DFT results

r²SCAN+rVV10 gives Cu₂ZnGeS₄(001)/cubic ZnS(100) a work of separation of 1.39 J/m², a shortest distance across of 2.26 Å and an interface dipole of -0.693 eV. r²SCAN+rVV10 predicts that P-3m1 PtSe2(0001) on Pnma LaBO3(100) (remark: this method failed a lab check: work of separation) has a work of separation of 0.357 J/m². r²SCAN+rVV10 predicts that PrScO₃(100)/CeO₂(110) has a work of separation of 1.51 J/m², a shortest distance across of 2.18 Å and an interface dipole of 1.43 eV. r²SCAN+rVV10 predicts that In(101)/WS₂(0001) (remark: this method failed a lab check: work of separation) has a work of separation of 0.465 J/m². r²SCAN+rVV10 predicts that TaN(101̄1) [P6̄2m]/bcc W(110) has a work of separation of 4.21 J/m², a shortest distance across of 1.95 Å and a contact potential of -0.927 eV. r²SCAN+rVV10 predicts that Na(100)/Hf₂Si(001) has a work of separation of 1.31 J/m², a shortest distance across of 3.25 Å and a contact potential of -1.65 eV. r²SCAN+rVV10 predicts that R3m Sb2TeSe2(0001) on I-42d CuInSe2(101) has a work of separation of 0.241 J/m² and a shortest distance across of 2.64 Å. r²SCAN+rVV10 gives ScPd₃(110)/Nb₅Se₄(100) a work of separation of 1.54 J/m², a shortest distance across of 2.46 Å and a contact potential of 0.182 eV.